Simulation summary

Formula & Symmetry & Theory & Result & experimental value \\
\hline
rhombohedral Hg7 Mg8 Ti1 & R3m & DFT-r2SCAN & theoretical density 8.42 g/cc; decomposition energy (negative if stable) 49 meV atom⁻¹; crystal binding energy relative to isolated atoms 1.52 eV/atom; density of states at the Fermi level 0.35 per eV per atom & - \\
GeSi7 & P63mc & DFT-r2SCAN & theoretical density 2.73 g/cc; decomposition energy (negative if stable) 17 meV atom⁻¹; crystal binding energy relative to isolated atoms 4.55 eV/atom & - \\
Ba3MgSn3 & Pmmn & DFT-r2SCAN & theoretical density 5.06 g/cc; decomposition energy (negative if stable) 14 meV atom⁻¹; crystal binding energy relative to isolated atoms 3.28 eV/atom; density of states at the Fermi level 0.19 per eV per atom & - \\
Mg4Rh6PtAs6 & Im-3m & DFT-r2SCAN & theoretical density 8.40 g/cc; decomposition energy (negative if stable) 38 meV atom⁻¹; crystal binding energy relative to isolated atoms 4.34 eV/atom; density of states at the Fermi level 0.33 per eV per atom & - \\
orthorhombic Ga2 Nb1 & Cmmm & DFT-r2SCAN & theoretical density 7.98 g/cc; decomposition energy (negative if stable) 45 meV atom⁻¹; crystal binding energy relative to isolated atoms 4.36 eV/atom; density of states at the Fermi level 0.34 per eV per atom & - \\
tetragonal H1 K1 Mo1 O4 & P43 & DFT-r2SCAN & theoretical density 3.15 g/cc; crystal binding energy relative to isolated atoms 4.82 eV/atom & H1 K1 Mo1 O4 (triclinic, P-1): density = 3.27 g/cm³ (single crystal, X-ray density, X-ray diffraction) \\
Be4Ga8Sn4As16H & P2 & DFT-r2SCAN & theoretical density 5.18 g/cc; crystal binding energy relative to isolated atoms 3.29 eV/atom; density of states at the Fermi level 0.045 per eV per atom & - \\
tetragonal Ga3 Se8 Si1 Tl3 & P-42c & r2SCAN+rVV10 & theoretical density 6.10 g/cc; decomposition energy (negative if stable) 0 meV atom⁻¹; crystal binding energy relative to isolated atoms 3.49 eV/atom & - \\
NaYMnO4 & Pbcm & DFT-r2SCAN & theoretical density 4.69 g/cc; decomposition energy (negative if stable) 52 meV atom⁻¹; crystal binding energy relative to isolated atoms 5.48 eV/atom & - \\
MgBe6N4 & R-3m & DFT-r2SCAN & theoretical density 2.72 g/cc; crystal binding energy relative to isolated atoms 4.81 eV/atom; density of states at the Fermi level 0.045 per eV per atom & - \\
InGaTe2 & Pbca & r2SCAN+rVV10 & theoretical density 5.55 g/cc; decomposition energy (negative if stable) 11 meV atom⁻¹; crystal binding energy relative to isolated atoms 3.09 eV/atom & - \\
Sr7Pb2Ta2N6 & C2 & DFT-r2SCAN & theoretical density 6.07 g/cc; decomposition energy (negative if stable) 50 meV atom⁻¹; crystal binding energy relative to isolated atoms 4.80 eV/atom & - \\
CuRhVO6 & P-421m & DFT-r2SCAN & theoretical density 5.82 g/cc; decomposition energy (negative if stable) 84 meV atom⁻¹; crystal binding energy relative to isolated atoms 4.84 eV/atom; density of states at the Fermi level 0.32 per eV per atom & - \\
tetragonal Ga5 Ru4 Ti1 & P4/nmm & DFT-r2SCAN & theoretical density 9.54 g/cc; decomposition energy (negative if stable) 45 meV atom⁻¹; crystal binding energy relative to isolated atoms 4.90 eV/atom; density of states at the Fermi level 0.40 per eV per atom & - \\
wurtzite ZnPo & - & r2SCAN+rVV10 & theoretical density 7.33 g/cc; decomposition energy (negative if stable) 7 meV atom⁻¹; crystal binding energy relative to isolated atoms 2.32 eV/atom & ZnPo (sphalerite, F-43m): density = 7.2 g/cm³ \\
orthorhombic Ni1 Pr2 Sn6 & Cmmm & DFT-r2SCAN & theoretical density 7.52 g/cc; decomposition energy (negative if stable) 9 meV atom⁻¹; density of states at the Fermi level 0.39 per eV per atom & - \\
hexagonal Ge1 Ru3 Te2 & P63/mmc & DFT-r2SCAN & theoretical density 8.26 g/cc; decomposition energy (negative if stable) 279 meV atom⁻¹; crystal binding energy relative to isolated atoms 4.56 eV/atom; density of states at the Fermi level 0.92 per eV per atom & - \\
Ag2Hg4Cd2In2TeS9 & C2 & r2SCAN+rVV10 & theoretical density 6.10 g/cc; decomposition energy (negative if stable) 31 meV atom⁻¹; crystal binding energy relative to isolated atoms 2.82 eV/atom & - \\
monoclinic F32 Ge1 Sr3 Y8 & Pm & r2SCAN0 & theoretical density 4.73 g/cc; decomposition energy (negative if stable) 50 meV atom⁻¹ & - \\
cubic C3 Mo3 Nb1 & Pm-3m & DFT-r2SCAN & theoretical density 8.53 g/cc; crystal binding energy relative to isolated atoms 6.75 eV/atom; density of states at the Fermi level 0.43 per eV per atom & - \\
trigonal Bi7 K3 Na3 Te14 & P3m1 & r2SCAN+rVV10 & theoretical density 6.17 g/cc; decomposition energy (negative if stable) 25 meV atom⁻¹; crystal binding energy relative to isolated atoms 2.80 eV/atom; density of states at the Fermi level 0.29 per eV per atom & - \\
orthorhombic Cu1 S2 Se1 Th1 Tl1 & Cmcm & DFT-r2SCAN & theoretical density 6.69 g/cc; decomposition energy (negative if stable) 5 meV atom⁻¹; crystal binding energy relative to isolated atoms 4.72 eV/atom & - \\
SrLaIn2As3 & P63mc & r2SCAN+rVV10 & theoretical density 5.63 g/cc; crystal binding energy relative to isolated atoms 4.00 eV/atom & - \\
triclinic Hf15 O32 Os1 & P1 & DFT-r2SCAN & theoretical density 10.20 g/cc; decomposition energy (negative if stable) 37 meV atom⁻¹; crystal binding energy relative to isolated atoms 7.64 eV/atom & - \\